Within BEEF-vdW on rescaled rev-vdW-DF2 geometries, Ni/Si-terminated NiSi(111) with one Si atom 0.3 Å below the surface replaced by Ru (lattice parameters b < a < c, Ru moves off the lattice site on relaxation) (remark: the same calculation in rev-vdW-DF2 missed its lab check on pure metals; a host atom moved far off its site) is found to have a substitutional formation energy E$_{form}$ (Ru supplied by solid ruthenium, Si removed to solid silicon) of 1.18 eV and a segregation energy relative to the equivalent site 4.9 Å below the surface (negative if this site is favored) of -0.98 eV. An In atom (bonded to 4 O; 3.22 Å from the defect) at an O vacancy holding one H (charge +1; as H on metal; the missing O was bonded to 3 In and 1 Ga; nearest metals In at 2.1 Å, Ga at 2.1 Å, In at 2.4 Å, In at 2.6 Å and In at 3.3 Å) in amorphous In-Ga-O with In:Ga = 2:1 was studied in r2SCAN meta-GGA (remark: such values missed their lab check, which had only other elements; a learned potential made the glass), where its ¹¹⁵In C_Q equals 111 MHz and its quadrupolar asymmetry parameter η$_Q$ equals 0.52. Within r2SCAN meta-GGA, an H atom (of a hydroxyl; nearest O at 0.975 and 2.35 Å; its O has Zn at 1.97 Å (which has 4 O), In at 2.12 Å (4 O), In at 2.49 Å (6 O)) at interstitial H (charge +1; as a hydroxyl; nearest metals Zn at 2.4 Å, In at 2.6 Å, In at 2.9 Å, In at 3.1 Å and Ga at 3.2 Å) in amorphous InGaZnO4 of low density (5.24 g/cm³) (remark: such values missed their lab check, which had only other elements; a learned potential made the glass) is found to have a NQCC C_Q for ²H of 0.272 MHz and a quadrupolar asymmetry parameter η$_Q$ of 0.03. Within DD-PBE0 on HSE06 geometries, B on C's site in 3C-SiC (space group F-43m) (3C polytype, charge +1, spin 1, about C3v symmetry, nucleus: Si with 3 C at 1.86 to 1.88 Å and 1 B at 2.02 Å, 2.02 Å from the atom with the most spin, mean of 3 alike) (remark: the ground state is unsure; the isotropic part lacks core polarization) is found to have a ²⁹Si isotropic hf coupling (A$_{xx}$ + A$_{yy}$ + A$_{zz}$)/3 of 2.53 MHz and an axial spin-dipolar term b of the ²⁹Si A-tensor (A∥ = a$_{iso}$ + 2b) of -9.19 MHz.